clean Ru(0001), band of the antisymmetric deformation of CH3 bonded to three Ru (the lower in wavenumber of 2 such; one mode per cell) at the reacting site before the step Me* + H* → CH4 (earlier: CH4 dissociates at a bond to H), simulation cell of 1.0 nm² by r²SCAN+rVV10 (remark: such values missed their lab check in r2SCAN+rVV10) → ω_harm 1295 1/cm, harmonic wavenumber after deuteration (H → D) 942 1/cm
amorphous InGaZnO4, Ga atom (bonded to 4 O; 3.59 Å from the defect) at interstitial H (charge +1; as a hydroxyl; nearest metals Zn at 2.4 Å, Zn at 2.5 Å, Zn at 2.5 Å, In at 2.7 Å and Ga at 2.9 Å) by DFT-r2SCAN (remark: such values missed their lab check; a learned potential made the glass; the sign means little, as η is near 1) → C_Q(⁷¹Ga) -17.0 MHz, electric-field-gradient (EFG) asymmetry η 0.99